Computed values

With HSE06, we obtain for a neutral Cu interstitial defect (Cu_i) in GaAl3B2P6 in C2, No. 5 (36-site supercell) a calculated largest gap near EF of 1.220 eV and a calculated energy gap between occupied and unoccupied states of 0.000 eV. With PBEsol, we obtain for a neutral N-site vacancy (V_N) (next to 3 Ti and 3 Zr) in ZrTiN2 in P-3m1, No. 164 (32-site supercell) a DOS within ~0.4 eV of EF of 0.380 states/eV per atom. Calculations on a (100)-oriented alpha-Na2UO4 surface (thickness t = 11.4 Å) with PBEsol yield a surface formation energy of 0.52 J/m^2. Calculations on Ga5PAs3Sb in Cm, No. 8 with r2SCAN yield a hole effective mass (harmonic mean over directions) of 0.127 mₑ.